Task: estimate the PBEsol result for rutile TiO2 with 1 Zr for Ti in 8 formula units ((110) film at +2% biaxial strain, space group Cm, the ideal rutile cell's axes a ≤ b) (remark: not checked against measurements; functionals disagree on how polar it is; for one orientation of the dopants; undoped rutile TiO2 comes out much too soft; includes local shifts around the defects).
Answer: mean polar displacement of Ti along a 0.026 Å, mean polar displacement of Ti along b 0.026 Å and mean polar displacement of Ti along c 0.047 Å

Task: estimate the LDA result for TiO2 (anatase, 16 f.u.) with 1 of the Ti sites occupied by Zn and 1 of the O sites vacant (lowest arrangement found, stress-free, space group Pm, the ideal anatase cell's axes a ≤ b) (remark: not checked against measurements; includes local shifts around the defects).
Answer: mean polar displacement of Ti along a 0.000 Å, mean polar displacement of Ti along b 0.004 Å and mean polar displacement of Ti along c 0.007 Å

Q: What does LDA give for rutile-phase TiO2 with 1 substitutional Ge on the Ti sublattice per 8-formula-unit supercell ((110) film clamped to the lattice of MoO2, space group Cm, the ideal rutile cell's axes a ≤ b) (remark: not checked against measurements; for one orientation of the dopants; undoped rutile TiO2 comes out much too soft; includes local shifts around the defects)?
A: The mean polar displacement of Ti along a is 0.025 Å, the mean polar displacement of Ti along b is 0.025 Å and the mean polar displacement of Ti along c is 0.004 Å.

Task: estimate the r2SCAN+rVV10 result for a (111) superlattice of perovskite SrTiO3 and SrZrO3 (2 and 2 cation planes in turn, stress-free, space group Pc, pseudocubic axes a ≤ b ≤ c) (remark: not checked against measurements; omits the quantum motion that keeps real SrTiO3 non-polar).
Answer: mean polar displacement of Ti along a 0.017 Å, mean polar displacement of Ti along b 0.006 Å, mean polar displacement of Ti along c 0.006 Å and ionic polarization from formal charges 0.3 μC/cm²

Task: estimate the LDA result for Ga-substituted rutile TiO2 (8-f.u. supercell, 2 Ga_Ti, 1 oxygen vacancy) (lowest arrangement found, (110) film at -2% biaxial strain, space group Cm, the ideal rutile cell's axes a ≤ b) (remark: not checked against measurements; for one orientation of the dopants; undoped rutile TiO2 comes out much too soft; includes local shifts around the defects).
Answer: mean polar displacement of Ti along a 0.070 Å, mean polar displacement of Ti along b 0.070 Å and mean polar displacement of Ti along c 0.075 Å

Task: estimate the LDA result for the 8-formula-unit perovskite SrTiO3 cell containing 1 Sc and 1 Nb in place of Ti atoms (lowest arrangement found, stress-free, space group Cm, pseudocubic axes a ≤ b ≤ c) (remark: not checked against measurements; functionals give different space groups; omits the quantum motion that keeps real SrTiO3 non-polar; includes local shifts around the defects).
Answer: mean polar displacement of Ti along a 0.063 Å, mean polar displacement of Ti along b 0.004 Å and mean polar displacement of Ti along c 0.004 Å

Task: estimate the PBEsol result for a rutile TiO2 supercell (8 formula units) containing 2 oxygen vacancies and 4 La substituting for Ti (lowest arrangement found, stress-free, space group Cc, the ideal rutile cell's axes a ≤ b) (remark: not checked against measurements; the rutile cell is probably only metastable; the rutile cell is partly reconstructed; undoped rutile TiO2 comes out much too soft; includes local shifts around the defects).
Answer: mean polar displacement of Ti along a 0.008 Å, mean polar displacement of Ti along b 0.008 Å, mean polar displacement of Ti along c 0.159 Å and ionic polarization from formal charges 28.7 μC/cm²

Q: What does LDA give for Ruddlesden-Popper Sr2TiO4 with 1 Ba for Sr in 4 formula units (stress-free, space group P4mm, the ideal Ruddlesden-Popper cell's axes a ≤ b) (remark: not checked against measurements; includes local shifts around the defects)?
A: The mean polar displacement of Ti along a is 0.000 Å, the mean polar displacement of Ti along b is 0.000 Å, the mean polar displacement of Ti along c is 0.001 Å and the ionic polarization from formal charges is 1.0 μC/cm².

Task: estimate the LDA result for rutile-structured TiO2 with Ti-site co-substitution of 1 Ga and 1 Sb per 8-f.u. supercell (lowest arrangement found, stress-free, space group Imm2, the ideal rutile cell's axes a ≤ b) (remark: not checked against measurements; undoped rutile TiO2 comes out much too soft; includes local shifts around the defects).
Answer: mean polar displacement of Ti along a 0.000 Å, mean polar displacement of Ti along b 0.000 Å, mean polar displacement of Ti along c 0.044 Å and ionic polarization from formal charges 6.3 μC/cm²

Q: What does r2SCAN+rVV10 give for perovskite SrTiO3 with 2 substitutional Ta_Ti and 1 V_Sr in 8 formula units (lowest arrangement found, stress-free, space group P2, pseudocubic axes a ≤ b ≤ c) (remark: not checked against measurements; omits the quantum motion that keeps real SrTiO3 non-polar; includes local shifts around the defects)?
A: The mean polar displacement of Ti along a is 0.000 Å, the mean polar displacement of Ti along b is 0.000 Å and the mean polar displacement of Ti along c is 0.100 Å.

Task: estimate the PBEsol result for BaTiO3 (perovskite) ((001) film at -3% biaxial strain, space group P4mm, pseudocubic axes a ≤ b) (remark: not checked against measurements).
Answer: mean polar displacement of Ti along a 0.000 Å, mean polar displacement of Ti along b 0.000 Å and mean polar displacement of Ti along c 0.232 Å

Task: estimate the PBEsol result for TiO2 in its rutile form ((101) film strained 50% of the way to the lattice of WO2, space group P1, the ideal rutile cell's axes) (remark: not checked against measurements; undoped rutile TiO2 comes out much too soft).
Answer: mean polar displacement of Ti along a 0.001 Å, mean polar displacement of Ti along b 0.001 Å, mean polar displacement of Ti along c 0.001 Å and ionic polarization from formal charges 0.3 μC/cm²